DFT results

compound & symmetry & case & functional & total magnetic moment per atom [μB per atom] \\
\hline
orthorhombic TiVO4 & Cmmm & - & DFT-PBE & 0.17 \\
cubic CrS2 & Fd-3m & relaxed from R-3m & DFT-HSE06 & 0.78 \\